First-principles data

A neutral Ge vacancy (next to 4 Sn) in SnGe (space group P-4m2) (32-atom cell, Ge-rich) was studied in r2SCAN (remark: doubtful), where its formation enthalpy equals 1.33 eV.